SiCl₄* → SiCl₃* + Cl* on Ni-precovered Ni/Si-terminated NiSi(111) (7.8 Ni/nm²), in-plane cell area 1.16 nm²; rev-vdW-DF2 (remark: this method missed its lab check on clean surfaces' barriers; DFT didn't follow the whole path; it binds differently on the clean surface); difference in gas-referenced transition-state energy between the covered and clean surfaces (covered − clean) -0.86 eV